1. SiO2 on the polar faces of 4H-SiC (model 4), C atom (bonded to 1 N at 1.57 Å and 3 Si at 1.93 to 1.96 Å; bonded to the added N; 1.3 Å into the 4H-SiC from the interface at the Si face (0001) of 4H-SiC) at a C dangling bond (backed by three C, a C on a Si site of the top layer) with N in place of the C (charge 0; 0.9 Å into the 4H-SiC from the interface at the Si face (0001) of 4H-SiC) in a stack: HSE (remark: one small model of the interface) intrinsic-atomic-orbital (IAO) charge of C (ground state) -0.67 e